Within TASK, an O vacancy near the Al$_2$O$_3$/As-terminated GaAs(001) interface (4.0 Å into the amorphous Al2O3 from interface 1, the upper As-terminated (001) face of GaAs against Al2O3, at a site bonded to 3 Al) (remark: one site in one model; shallow levels aren't counted; a lower structure may be missing) is found to have a preferred charge state in the p-type limit (Fermi level at the GaAs VBM) of 2 e and a stable charge state at the CBM of GaAs of 0.00 e.